Calculated properties

bare TiN(100), surface Ti atom (bonded to 5 N, and to N of the adsorbate; 0.1 Å below the adsorbate-free surface's top heavy atom; one of 2 alike) beside intact adsorbed SiMe2(NMe2)2, coverage 0.86 per nm² by PBEsol ΔSCF on r2SCAN+rVV10 geometries (remark: its lab check passed, but had no case like this; its calibration, in a metal, may not carry over; the hole is probably overscreened in this small cell) → BE(Ti 2p3/2) relative to the Fermi edge with single-line experimental calibration 454.88 eV
clean C54-TiSi₂(001) slab, surface Ti atom (bonded to 8 Si, and to Cl of the adsorbate; 0.1 Å above the adsorbate-free surface's top heavy atom) beside reacted MoO2Cl2 (split into ClMoO2 (on Si and Ti) and Cl (on Ti)), adsorbate coverage of 0.64 per nm² by PBEsol ΔSCF on r2SCAN+rVV10 geometries (remark: its lab check passed, but had no case like this; the thin slab distorts; the surface is metastable, as it has a lower form; its calibration, in a metal, may not carry over; other products may be lower) → BE(Ti 2p3/2) relative to the Fermi edge with single-line experimental calibration 454.23 eV